DFT results

When Cs₂AgSbCl₆ double perovskite is calculated with r2SCAN, the mean electron effective mass is 0.36 m_e.
When a sheet of 3R-MoSe2 [R3m] (1 layer) is calculated with rev-vdW-DF2, the mean electron effective mass is 0.56 m_e.
When HfTi3O8 [Amm2] is calculated with PBEsol (remark: doubtful), the mean electron effective mass is 1.52 m_e.
When an isolated sheet of SiS₂ [#137] (2 monolayers) is calculated with PBE+D3(BJ), the mean electron effective mass is 0.27 m_e.
When magnesium zinc hafnium oxide (MgZnHf₂O₆) [#146] is calculated with PBE, the mean electron effective mass is 0.45 m_e.
We ran PBEsol on InGaAl4N6 [Cm] and found that its mean electron effective mass is 0.25 m_e.
We ran LDA on CsPbBrCl₂ [#31] and found that its mean electron effective mass is 0.78 m_e.
When an isolated sheet of MoSSe [#44] (2 monolayers) is calculated with PBE+D3(BJ) (remark: doubtful), the mean electron effective mass is 0.76 m_e.
When Ca2Mg2CdO5 [Immm] is calculated with PBEsol, the mean electron effective mass is 0.33 m_e.
When an isolated sheet of tungsten molybdenum telluride (WMoTe₄) [#51] (2 monolayers) is calculated with rSCAN (remark: doubtful), the mean electron effective mass is 1.19 m_e.
We ran PBE on Mg₂Cd₂Zn₂S₅O [#8] and found that its mean electron effective mass is 0.20 m_e.
We ran rev-vdW-DF2 on an isolated sheet of o-SiP (2 monolayers) (remark: doubtful) and found that its mean electron effective mass is 1.39 m_e.
We ran rev-vdW-DF2 on Sn2Ge2SeS2Te [Pm] and found that its mean electron effective mass is 0.48 m_e.
When a sheet of WMoS2Te2 [Cm] (2 layers) is calculated with r2SCAN+D3(BJ), the mean electron effective mass is 0.47 m_e.
When SnSi₄C₅ [#44] is calculated with LDA, the mean electron effective mass is 0.30 m_e.
When InGaSeTe [#8] is calculated with PBE+D3(BJ), the mean electron effective mass is 0.10 m_e.
When MgZnCdHgSe₄ [#6] is calculated with PBEsol+D3(BJ), the mean electron effective mass is 0.06 m_e.
We ran PBE on yttrium aluminum gallium nitride (Y₄AlGaN₆) [#146] and found that its mean electron effective mass is 0.35 m_e.
We ran LDA on beta-MgCl₂ [#164] and found that its mean electron effective mass is 0.36 m_e.
When brucite MgH₂O₂ [#164] is calculated with r2SCAN+D3(BJ), the mean electron effective mass is 0.45 m_e.
When WSSe [R3m] is calculated with LAK, the mean electron effective mass is 0.52 m_e.
When Be4La2YScO10 [P1] is calculated with PBE (remark: doubtful), the mean electron effective mass is 2.96 m_e.
When Sn₃Ge₆Se₄S₂Te₃ [#8] is calculated with LDA (remark: doubtful), the mean electron effective mass is 0.31 m_e.
We ran PBE on lithium silver gold nitride (Li₇AgAuN₃) [#160] and found that its mean electron effective mass is 0.21 m_e.